Formula, Case, Theory, Shortest bond from adsorbate Zr to surface Ir [Å]
"Zr(NMe2)4 adsorbed on Ir(111), with a quarter layer of O in fcc hollows (2×2)", "adsorbed without dissociation, 0.98/nm²", rev-vdW-DF2, 2.81